Si5C3Ge2 (I-4m2, #119), (001) biaxial strain, ε = +0.8%
functional: SCAN
mean density of states in a window of roughly ±0.2 eV centred on E_F: 0.187 states/eV per atom

Sn2Ge5Pb (P3m1, #156)
functional: DFT (LDA)
mean density of states in a window of roughly ±0.2 eV centred on E_F: 0.104 states/eV per atom